| Compound | Case | Theory | Remark | Adiabatic electron affinity (AEA) [eV] | Negative-ion vertical detachment energy [eV] |
|---|---|---|---|---|---|
| gaseous HfCp2(OMe)2 | name: bis(cyclopentadienyl)dimethoxohafnium | B2GP-PLYP-D3(BJ)//ωB97X-D3(BJ) | not checked against measurements; more diffuse functions might bind the anion more; the ion is at best metastable | -0.46 | 0.08 |